DFT results

Within r2SCAN+rVV10, Cs4RbCa3Br12 (space group Im-3m) is found to have an absorption of a small sphere in water (400 to 700 nm) of 0.04 μm²/μm³ and an absorption of a small sphere in water (700 to 1350 nm) of 0.43 μm²/μm³.

Within r²SCAN, MgZr2Au2 (space group #127) is found to have an absorption of a small sphere in water (400 to 700 nm) of 16 μm²/μm³ and an absorption of a small sphere in water (700 to 1350 nm) of 4.7 μm²/μm³.

Within r²SCAN, ScIn4 (space group #87) is found to have an absorption of a small sphere in water (400 to 700 nm) of 9.5 μm²/μm³ and an absorption of a small sphere in water (700 to 1350 nm) of 3.1 μm²/μm³.

Within r²SCAN, Mg2Pd9Sb (space group P4/mmm) is found to have an absorption of a small sphere in water (400 to 700 nm) of 15 μm²/μm³ and an absorption of a small sphere in water (700 to 1350 nm) of 4.2 μm²/μm³.